Simulation summary

r2SCAN meta-GGA gives interstitial C at the coincidence interface of tetragonal MoSi2(110) with Ta-terminated WC-type TaN(0001) (one solute atom per 0.71 nm², matched at 4:9 surface cells, rotated by 0.1°, TaN strained by 2.8% and 2.5%) (remark: not checked against measurements; an idealized interface, with no sites tried inside the TaN) a segregation energy at the most stable site, relative to an interstitial site in bulk MoSi2 (negative = favourable) of -4.23 eV.
r2SCAN meta-GGA predicts that C interstitial at the coincidence-site-lattice interface between tetragonal MoSi2(110) and N-terminated TiN(111) (most favourable interstitial site, a single solute atom per 0.71 nm², 4:9 in-plane cell ratio, misoriented by 0.1°, TiN strained 0.9%/0.6%) (remark: not checked against measurements; an idealized interface, with no sites tried inside the TiN) has a segregation energy referenced to an interstitial site in bulk MoSi2 (negative values favor segregation) of -3.73 eV.
r2SCAN meta-GGA predicts that interstitial F at the metastable form of the coincidence interface of tetragonal MoSi2(110) with O-terminated α-quartz SiO2(0001) (most stable interstitial site, one solute atom per 1.59 nm², matched at 9:7 surface cells, rotated by 19°, SiO2 strained by 4.4% and 4%) (remark: not checked against measurements; an idealized interface, with no sites tried inside the SiO2; the partner has distorted; the clean interface may be only metastable; the host has moments that may be an artifact) has a segregation energy referenced to an interstitial site in bulk MoSi2 (negative values favor segregation) of -7.00 eV.
DFT (PBEsol) predicts that interstitial N at the coincidence interface of tetragonal MoSi2(110) with β-Si3N4(0001) (Γ = 1/0.53 atoms/nm², 3:1 interface supercell, twisted by 29.9°, Si3N4 lattice strained 3.1% and 2.8%) (remark: not checked against measurements; an idealized interface, with no sites tried inside the Si3N4) has a segregation energy at the most stable site, relative to an interstitial site in bulk MoSi2 (negative = favourable) of -3.15 eV.
DFT (PBEsol) predicts that interstitial C at the coincidence interface of tetragonal MoSi2(110) with Si-terminated 3C-SiC(111) (one solute atom per 0.71 nm², matched at 4:9 surface cells, rotated by 0.1°, SiC strained by -2% and -2.3%) (remark: not checked against measurements; an idealized interface, with no sites tried inside the SiC) has a segregation energy at the most stable site, relative to an interstitial site in bulk MoSi2 (negative = favourable) of -4.08 eV.